## Ni4PdCoMn2 [Pmmm], Ru-on-Co substitution, sublattice concentration 1/4
DFT-PBEsol results
unit cell dimension a: 3.571 angstrom
b-axis lattice constant: 3.602 angstrom
c-axis length: 7.098 angstrom
doped-site bond distance d_avg, averaged over the 12 nearest neighbours: 2.513 angstrom
change in average atomic volume: 0.775 %

## Ir2Si [Pnma], Sb-on-Si substitution, sublattice concentration 1/8
r2SCAN+SOC results
remark: doubtful: it includes the strain energy of another functional's geometry
substitution energy E_sub: 2.70 eV

## In3Sn3Se8 [R-3m]
DFT-PBEsol results
density of electronic states g(E) within roughly 0.4 eV on either side of the Fermi level: 0.404 states/eV per atom

## ScY12La3 [P4/mmm]
r2SCAN+SOC results
density of electronic states g(E) within roughly 0.4 eV on either side of the Fermi level: 1.613 states/eV per atom

## NiTiHfSi2 [Pmc2_1]
hybrid DFT (HSE06) results
density of electronic states g(E) within roughly 0.4 eV on either side of the Fermi level: 0.326 states/eV per atom
modulus of rigidity (Hill average): 106.3 GPa
E_Hill: 264.4 GPa
frequency of the highest optical mode at Γ in the computed cell: 466.8 1/cm
mixing enthalpy with respect to P4/mbm Ti2NiSi2 and P4/mbm Hf2NiSi2: 7.482 meV atom⁻¹
Poisson's ratio (Voigt–Reuss–Hill average): 0.243

## Pb2LuSbO6 [C2/m], neutral interstitial H, 30-atom simulation cell
MGGAC results
remark: doubtful: the cell's symmetry or starting geometry may have kept it from a lower structure
total magnetization of the cell: 1 Bohr magnetons
largest atomic spin magnetic moment: 0.262 Bohr magnetons

## Pt2La3Ge4 [C2/m]
r2SCAN+SOC results
density of electronic states g(E) within roughly 0.4 eV on either side of the Fermi level: 0.472 states/eV per atom

## RuMoTi2 [P4/mmm]
DFT (r2SCAN) results
density of electronic states g(E) within roughly 0.4 eV on either side of the Fermi level: 0.836 states/eV per atom

## Sr3Ga4 [Immm], (100) surface, 8.6 Å film
DFT (r2SCAN) results
density of electronic states g(E) within roughly 0.2 eV on either side of the Fermi level: 0.617 states/eV per atom

## YNiGe2 [Cmcm], (100) surface, 6.1 Å film
r2SCAN+rVV10 results
calculated energy gap: 0.00 eV

## (001) SnAuSb surface [P2_13], 13.3 Å slab
PET-OMat-S (machine-learned potential) results
specific surface energy: 0.35 J m-2

## Mo3WSe6Te2 [Cm], P-on-Se substitution (site 6 of 6), sublattice concentration 1/12
HSE06+D3(BJ) results
remark: doubtful: it includes the strain energy of another functional's geometry
substitution energy E_sub: 1.37 eV

## Fe2As2TeSe [P-1]
DFT-PBEsol results
volume per atom: 16.4 Å³ per atom

## Na2IrF6 [P-31m], neutral F vacancy, 27-atom cell, from the pure elements
DFT-PBEsol results
energy of formation: 4.12 eV

## CaTaGe [P4/nmm], (101) surface, 10.8 Å film
hybrid DFT (HSE06) results
remark: doubtful: it includes the strain energy of another functional's geometry
specific surface energy: 1.72 J m-2

## SnTaSe4 [C2/m], sheet, 2-layer slab
r2SCAN+D3(BJ) results
density of electronic states g(E) within roughly 0.2 eV on either side of the Fermi level: 0.404 states/eV per atom